Computed values

DFT (PBE) predicts that Cs₂HF [R3̄m, rhombohedral] (+2.4% uniaxial strain parallel to [0001]) has a lowest optical phonon frequency at Γ (imaginary shown as negative) of 35.30 cm⁻¹.